First-principles data

We ran HSE06 on Cs3K2AuAs2 (R-3m) and found that its calculated band gap is 1.56 eV.
When Sb at the Sn position (Sb$_\text{Sn}$) in monoclinic C$_{5}$GeSi$_{5}$Sn (Pm) (1 out of 4) is calculated with PET-OMat-S (machine-learned potential), the substitutional energy is 1.07 eV.
When Ti at the Cu position (Ti$_\text{Cu}$) in delafossite CuLaO$_{2}$ (R-3m) (1 out of 8) is calculated with r²SCAN, the calculated largest spacing between adjacent energy levels near the Fermi level is 0.661 eV and the calculated energy separation between the highest filled and lowest empty states is 0.267 eV.
When the orthorhombic Mo$_{3}$Si$_{3}$Ti$_{2}$ (010) surface (Ibam) (9.7 Å thin film) is calculated with r2SCAN+D3(BJ), the DOS within ~0.2 eV of E$_{F}$ is 0.679 states/eV per atom.
We ran HISS on neutral N at an interstitial site (N$_\text{i}$) in monoclinic Ba$_{4}$In$_{2}$O (P2$_{1}$/m) (28-site supercell) and found that its DOS within ~0.4 eV of E$_{F}$ is 0.522 states/eV per atom.
We ran GGA-PBEsol on a neutral Cu-on-Co antisite (Cu$_\text{Co}$) in tetragonal CoCu$_{4}$Ni$_{3}$ (P-4m2) (32-site supercell) and found that its DOS within ~0.4 eV of E$_{F}$ is 1.025 states/eV per atom, its spin polarisation in the vicinity of the Fermi level is -45.17 %, its total magnetization of the cell is 8.584 μB and its highest spin moment of any atom is 1.620 μB.
We ran GGA-PBEsol on Sb at the Se position (Sb$_\text{Se}$) (next to 2 Ba, 1 Ca and 3 Sr) in monoclinic ordered Ba$_{0.25}$Sr$_{0.5}$Ca$_{0.25}$Se (P2/m) (1 out of 16) and found that its calculated largest spacing between adjacent energy levels near the Fermi level is 1.179 eV and its calculated energy separation between the highest filled and lowest empty states is 0.000 eV.
When Sr2Pd3Au3Ga2 (C2/m) is calculated with v2-sregTM, the DOS within ~0.4 eV of E$_{F}$ is 0.402 states/eV per atom.
We ran GGA-PBEsol on the (0001) surface of TaZn3 (P63/mmc) (11.1 Å film) and found that its work function Φ is 4.28 eV.
We ran r²SCAN on orthorhombic Mo$_{6}$NbTaTi (Fmm2) and found that its calculated band gap is 0.00 eV.
When P at the O position (P$_\text{O}$) (site 2 of 4) in orthorhombic BiIO$_{4}$ (Pca2$_{1}$) (1 out of 16) is calculated with HSE06+D3(BJ) (remark: doubtful), the calculated largest spacing between adjacent energy levels near the Fermi level is 0.981 eV. Experimentally, undoped BiIO4 (Pca21) has an optical gap of 3.2 eV (powder, indirect, hydrothermal 24 h, 30 nm crystallites, diffuse reflectance Tauc plot).
When As at the Cu position (As$_\text{Cu}$) in chalcopyrite copper aluminum diselenide (1 out of 10) is calculated with PBEsol0+SOC, the calculated largest spacing between adjacent energy levels near the Fermi level is 2.326 eV and the calculated energy separation between the highest filled and lowest empty states is 2.326 eV. Measurements on undoped CuAlSe2 (chalcopyrite, I-42d) find a band gap of 2.65 eV (110 K, direct).